Compound  Symmetry  System  Functional  Remark  Result
amorphous indium gallium oxide with an atomic In:Ga ratio of 1:2  -  Ga atom (bonded to 4 O; 2.95 Å from the defect) at an O vacancy (charge 0; the missing O was bonded to 3 In and 1 Ga; nearest metals In at 1.7 Å, Ga at 2.1 Å, In at 2.3 Å, In at 2.4 Å and Ga at 3.0 Å)  LAK on r2SCAN geometries  such values missed their lab check; a learned potential made the glass  ⁷¹Ga quadrupole coupling constant (C_Q) 25.4 MHz
amorphous In-Ga-Zn oxide (In:Ga:Zn = 1:4:1)  -  Zn atom (bonded to 4 O; 3.50 Å from the defect) at interstitial H (charge +1; as a hydroxyl; nearest metals Ga at 2.3 Å, Ga at 2.4 Å, Ga at 2.7 Å, Ga at 3.0 Å and Ga at 3.0 Å)  r2SCAN  such values missed their lab check; a learned potential made the glass  ⁶⁷Zn quadrupolar coupling constant C_Q -20.9 MHz; asymmetry parameter η of the electric field gradient tensor 0.59
Si(110), with one H on each top Si atom, then modified (added HCl: 0.8 per nm²)  -  recoil ejection of SiCl from the surface, kick along the outward normal to the group SiCl as a whole, which has 3 Si-Si bonds to the surface and whose Si lies 2.59 Å below the highest atom, 1.25 nm² cell at 0 K, one trajectory after a recoil of 10.49 eV  r2SCAN molecular dynamics  -  change in potential energy ΔU at t = 120.4 fs 8.41 eV; change in potential energy ΔU at t = 182 fs 7.33 eV
SiO2/Si3N4  -  N atom (bonded to 3 Si at 1.70 to 1.82 Å; 2.8 Å from the defect's centre; 1.6 Å into the amorphous Si3N4 from the interface) at an N dangling bond (backed by two Si) with Se in place of the N (charge +1; spin moment 1 μB; 4.2 Å into the amorphous Si3N4 from the interface) in a stack  HSE06  one small model of the interface  N IAO charge (ground state) -1.11 e
Mo2C  #60  Rh incorporated on the C sublattice  RPBE on r2SCAN geometries  not checked against measurements  solution energy of Rh relative to bulk Rh and diamond 4.74 eV
h-BN  #194  N–N defect pair (N_B–N_B), defect charge 0, lattice constants taken from experiment  r2SCAN  such values missed their lab check, which had only other elements  B 1s binding energy shift from the defect-free crystal in the initial-state approximation, for one atom 2.2 Å from the defect centre (lower value of 2 site types at this distance) 0.24 eV; initial-state chemical shift of the boron 1s binding energy, referenced to the perfect lattice, for the atom with the higher value of 2 distinct kinds lying 2.2 Å from the centre of the defect 0.47 eV; ΔEB(B 1s) relative to the perfect crystal (initial state, mean of 4 atoms 3.3 Å from the defect centre) 0.23 eV; ΔEB(B 1s) relative to the perfect crystal (initial state, mean of 2 atoms 3.7 Å from the defect centre) 0.29 eV
bare (001) surface of monoclinic HfO2  -  F atom (bonded to W; one of 2 alike) of intact adsorbed WF6, adsorbate coverage of 0.95 per nm²  HSE06 ΔSCF on r2SCAN+rVV10 geometries  not checked against measurements; the surface is metastable, as it has a lower form; at best metastable, as a reacted form is lower; a bond of the surface opens; less sure, as electrons probably drifted into a level that the hole pulls down  F 1s binding energy shift relative to F bonded to W in gas-phase WF6 -1.40 eV
polar orthorhombic (Pca21) ZrO2 with La on 6.25% of the cation sites and Nb on 6.25% of the cation sites  -  (001) film, 0% biaxial strain, one Zr28La2Nb2O64 SQS, lowest-barrier unconstrained switching path found, 32 f.u.  r2SCAN  not checked against measurements  transition-state energy for polarization switching, relative to the initial polar state 15.8 meV per formula unit
hydroxylated hexagonal La2O3(0001) surface at a coverage of 10.0 OH nm⁻²  -  surface O atom (bonded to O and 3 La; 2.7 Å below the adsorbate-free surface's top heavy atom) beside reacted ClF3 (split into ClF2 (on La) and F (on La)), adsorbate coverage of 0.83 per nm²  PBEsol ΔSCF on r2SCAN+rVV10 geometries  its lab check passed, but had no case like this; one of several forms of this termination; the surface is metastable, as it has a lower form; the substrate's O line converged slowly; other products may be lower; a little less sure, as it converged slowly  O 1s core-level shift with respect to the substrate line 2.87 eV
ordered Hf0.5Zr0.5O2  #7  Al–H defect pair (Al_Zr–H_i), polar orthorhombic phase, Hf and Zr in alternate (001) planes, charge -1, spin 1/2, about C1 symmetry, nucleus: H with 1 O at 0.98 Å and 1 Hf at 2.40 Å, part of the defect, 2.73 Å from the atom with the most spin  PBEsol on HSE06 geometries  this charge is never the stable one  ¹H isotropic hyperfine coupling constant 15.3 MHz; ¹H dipolar hyperfine coupling T (A∥ = a_iso + 2T) 1.62 MHz; N↑ − N↓ in the atom's Voronoi cell 0.009 electrons
a single Mo adatom at a close-packed step of Nb(110)  -  -  transition-state theory on PBEsol  the same calculation in r2SCAN+rVV10 missed its lab check on barriers; the adatom is metastable, as it's lower once it enters or rearranges the surface; the prefactor is assumed, and may be tenfold off  exchange-mediated step-descent rate per path, 25 °C 1.8e+09 s⁻¹; exchange-mediated step-descent rate per path, 100 °C 7.1e+09 s⁻¹; exchange-mediated step-descent rate per path, 250 °C 3.4e+10 s⁻¹; exchange-mediated step-descent rate per path, 400 °C 8.2e+10 s⁻¹
Ni3Si  #221  interstitial Mg atom  RPBE on r2SCAN geometries  not checked against measurements; it pushes an atom of Ni off its site  heat of solution of Mg from bulk magnesium 3.51 eV
step from cyclo[C(CH(CH3)2)CHCHC(CH3)(O)CHCH]* and O* (initial state) to cyclo[C(C(CH3)2)CHCHC(CH3)(O)CHCH]* and OH* (final state) on the Ru(10-11) facet  -  -  harmonic transition-state theory on r2SCAN+rVV10//rev-vdW-DF2  the same calculation in rev-vdW-DF2 missed its lab check on barriers; a lower path, on which other bonds change too, may exist; only an estimate, as no saddle converged  log10 of the forward rate coefficient in s⁻¹ per surface site at 200 °C, for unit coverages of the reactants -1.9; log10 of the forward rate coefficient in s⁻¹ per surface site at 300 °C, for unit coverages of the reactants 0.7; log10 of the forward rate coefficient in s⁻¹ per surface site at 400 °C, for unit coverages of the reactants 2.5; log10 of the reverse rate constant in s⁻¹ at 300 °C, per site at unit coverages 0.7
TiN(111), with a full layer of NH in the places of the next N  -  O atom (in CO2; bonded to C; accepting 2 H bonds from N) of reacted CO2 (turned into CHNO2 (with NH from the slab, on Ti)), coverage 1.08 per nm²  r2SCAN+rVV10  an idealized termination; other products may be lower  internuclear distance of the oxygen-carbon bond 1.23 Å; closest H···acceptor contact distance in hydrogen bonds received from N–H groups 2.00 Å; z − z(top heavy atom of the adsorbate-free surface) 2.0 Å
4H-SiC(0001) with a full H monolayer on the surface Si atoms, after 6.1 nm⁻² of the H have been replaced by I  -  surface area of 0.98 nm² per cell  rev-vdW-DF2//r2SCAN+rVV10  on the hexagonally stacked one of this polytype's two terraces; r2SCAN+rVV10 missed its lab check on level shifts  change in vacuum level on surface modification, aligned to the potential in the slab interior 0.20 eV
InAs (F-43m) with F on 3.12% of the As sites (5.6×10²⁰ cm⁻³)  -  periodic array of neutral dopants, at the undoped r2SCAN+rVV10 lattice, lowest competing form, site symmetry 3m  r2SCAN  not checked against measurements  energy difference from the preferred form (site symmetry mm2) 0.35 eV; average bond length around F 2.563 Å; length of the shortest bond to fluorine 2.375 Å; largest distance from F to a nearest neighbor 3.127 Å; F off-center displacement 1.04 Å